{"compound": "(110) Ta2WRu surface", "space_group": "#123", "system": "t_film = 4.5 Å", "method": "GGA-PBEsol", "surface energy per unit area [J/m^2]": 2.94}
{"compound": "In4Al4P4SbAs3", "space_group": "#8", "method": "B3LYP", "remark": "doubtful: it includes the strain energy of another functional's geometry", "ΔH_mix relative to InAlPAs (Pm) and InAlPSb (Pm) [meV atom⁻¹]": -2.932}